Computed values

crystal, symmetry, system, theory, remark, result
the reaction (Cp)* → cyclo[CCHCHCHCH]* + H* on Mo(321), -, -, r²SCAN+rVV10//rev-vdW-DF2, the same calculation in rev-vdW-DF2 missed its lab check, Ea from the adsorbed reactant 0.70 eV
OH-terminated α-cristobalite SiO₂(101) with 4.9 OH nm⁻² as single silanols, -, "reaction O-SiH2(NHtBu)* + H → O-SiH(NHtBu)* + H2 (hydrogen abstraction by a radical; following O-H* + SiH2(NHtBu)2 → O-SiH2(NHtBu)* + tBuNH2; the grafted Si is bonded to one O of the surface), 1.63 nm² cell", RPBE//r²SCAN+rVV10, not checked against measurements; no saddle was found, overall ΔE‡ including the desorption step (greatest rise from any state to any that follows it) 0.00 eV
otherwise H-terminated Si(110), -, "reaction AsH2C(CH3)3(g) → AsHC(CH3)3* + H* (dissociative adsorption) at two top atoms that surface each other across a trough (bare Si and bare Si), 1.25 nm² cell", r²SCAN+rVV10, -, zero-point vibrational energy (ZPVE) correction to the reaction energy of the product relative to the separated reactants 0.02 eV
the reaction Ru(dmpd)2* + H* → Ru(dmpd)* + Hdmpd* on Ru(0001), -, "Hdmpd: 2,4-dimethyl-1,3-pentadiene, dmpd: 2,4-dimethylpentadienyl", optB88-vdW//rev-vdW-DF2, this method puts whole depositions too far uphill, "energy change of the surface reaction, each species adsorbed on its own -2.62 eV"
amorphous form of InGaZnO₄, -, "Zn atom (neighbours O at 1.94, 1.98 and 2.06 Å; H at 1.72 and 1.74 Å; nearest metal Zn at 2.71 Å; 1.72 Å from the defect) at an O vacancy holding two H (charge +1; as two H on metals; the missing O was bonded to 1 Ga and 3 Zn; nearest metals Zn at 1.8 Å, Zn at 1.9 Å, Zn at 2.6 Å, Ga at 3.1 Å and In at 3.4 Å)", HSE06 on r²SCAN geometries, a learned potential made the glass; the structure isn't a minimum in HSE06; the isotropic part lacks core polarization; this form is never the stable one in HSE06, ⁶⁷Zn isotropic hyperfine parameter A_iso -53.8 MHz; smallest-magnitude ⁶⁷Zn A-tensor principal component -35.1 MHz; intermediate-magnitude principal value of the ⁶⁷Zn hyperfine tensor -60.2 MHz; ⁶⁷Zn hyperfine coupling Azz (largest-magnitude principal value) -66.2 MHz
anatase TiO2, I41/amd, In on Ti's site, r²SCAN with HSE06 band edges, this method missed its lab check on levels, "zero-phonon transition energy for electron capture by the q = 0 defect 2.78 eV; lattice relaxation energy for electron capture by the 0 charge state 1.08 eV; mean energy of the phonons coupled to electron capture by a center of charge 0 59 meV; HR factor S, lower limit (e⁻ capture, charge state 0) 18.3; classical CC-diagram barrier to nonradiative electron trapping by a defect of charge 0 0.68 eV; luminescence band width at room temperature for capture of an electron by the defect with charge 0 0.66 eV"
elementary step cyclo[CH₂CH₂CH₂CH₂CH₂CH₂CHCH]* → cyclo[CH₂CH₂CH₂CHCH₂CH₂CHCH]* + H* on the Ir(111) surface, -, -, harmonic transition-state theory on optB88-vdW//rev-vdW-DF2, the same calculation in rev-vdW-DF2 missed its lab check on barriers, "log10(k1/s⁻¹), forward step, T = 200 °C 3.2; log10(k1/s⁻¹), forward step, T = 300 °C 4.8; log10(k1/s⁻¹), forward step, T = 400 °C 5.8; log10(k_rev/s⁻¹) at 300 °C, per site at unit coverages 4.9; log10 of the fraction of gas-phase collisions with the surface that lead to reaction at 300 °C 0.0"
"silicon oxycarbide (amorphous, 9 at% C, 0 at% H, model formula Si₄₂C₁₀O₆₄)", -, "one He atom, at one cell's bottleneck, in a ring of 6 Si, 1 C and 5 O atoms, centred 1.78 Å from the nearest atom of the undisturbed glass, closest contact He to O 2.16 Å", transition-state theory on r²SCAN+rVV10, not checked against measurements; the glass is a bond-switching model; uncertain by an order of magnitude or more; a real film may be far more permeable, "log₁₀[P/(mol m⁻¹ s⁻¹ Pa⁻¹)] (that cell, dilute gas, 25 °C) -25.4; log₁₀[P/(mol m⁻¹ s⁻¹ Pa⁻¹)] (that cell, dilute gas, 200 °C) -21.0; log₁₀[P/(mol m⁻¹ s⁻¹ Pa⁻¹)] (that cell, dilute gas, 400 °C) -18.7; log₁₀[P/(mol m⁻¹ s⁻¹ Pa⁻¹)] (that cell, dilute gas, 900 °C) -16.4"